Calculated properties

atomic H on the Si-terminated tetragonal MoSi2(112) surface, the most weakly bound atom of an adsorbed layer of 9.7 H atoms/nm² (8 per cell), with the others left on the surface, most stable site
functional: rev-vdW-DF2
H height above the topmost atoms of the clean surface: 0.57 Å
H–Mo nearest-neighbour distance: 1.76 Å
H–Si nearest-neighbour distance: 1.94 Å
shortest distance from this hydrogen atom to another hydrogen atom of the layer: 2.27 Å
AIM atomic charge q_H: -0.32 e

transition state of hydrogen in-diffusion at the (111) surface of platinum, 2.1 H atoms/nm², between its most stable site on the surface and that up to 2.15 Å deep
functional: rev-vdW-DF2
H height above the topmost atoms of the clean surface: -1.01 Å
H–Pt nearest-neighbour distance: 1.69 Å
AIM atomic charge q_H: 0.07 e

transition state of hydrogen in-diffusion at the (0001) surface of ruthenium, the most weakly bound atom of an adsorbed layer of 15.7 H atoms/nm² (9 per cell), with the others left on the surface, between its most stable site on the surface and that up to 2.15 Å deep
functional: rev-vdW-DF2
H height above the topmost atoms of the clean surface: -0.24 Å
H–Ru nearest-neighbour distance: 1.72 Å
shortest distance from this hydrogen atom to another hydrogen atom of the layer: 3.04 Å
AIM atomic charge q_H: -0.21 e

atomic H adsorbate on the IrAl (110) facet terminated by both Al and Ir, 2.0 H atoms/nm², most stable site
functional: rev-vdW-DF2
H height above the topmost atoms of the clean surface: 1.44 Å
H–Ir nearest-neighbour distance: 1.63 Å
AIM atomic charge q_H: -0.10 e

activated complex for hydrogen diffusion into the aluminum-terminated (110) face of Al$_3$Ta, 1.4 H atoms/nm², between its most stable site on the surface and that up to 2.15 Å deep
functional: rev-vdW-DF2
H height above the topmost atoms of the clean surface: -1.18 Å
H–Al nearest-neighbour distance: 1.74 Å
H–Ta nearest-neighbour distance: 1.79 Å
AIM atomic charge q_H: -0.97 e